DFT results

According to RPBE, an ordered alloy with Sn on 1 of 16 W sites in wolfram (W) (Im-3m, cubic) (charge-neutral W15Sn cell with Pm-3m symmetry) has an average lattice parameter a referred to the host unit cell of 3.211 Å.